First-principles data

Within B3LYP-D4/C-PCM with no outer waters, GeF2(OH)⁻ (aq) (trigonal-pyramidal geometry, singlet state) is found to have a minimum germanium-to-fluorine bond distance of 1.881 Å, a maximum Ge–F bond length of 1.889 Å and a germanium–hydroxide bond length of 1.888 Å.